First-principles data

PBEsol predicts that RuFeNiAl (F-43m, No. 216) (remark: doubtful: it includes the strain energy of another functional's geometry) has a formation energy of -0.3 eV/atom.
PET-MAD-S 1.6 (machine-learned potential) gives Ga₃Al₂N₂As₃ (Imm2, No. 44) a formation energy of -0.4 eV/atom.
rev-vdW-DF2 predicts that PbO (P4/nmm, No. 129) has a formation energy of -1.2 eV/atom. Measurements on it find a formation enthalpy of -219.2 kJ/mol (litharge, tetragonal, B10 type, 298 K).
PBE predicts that GeSi₉ (I-4, No. 82) has a formation energy of 0.0 eV/atom.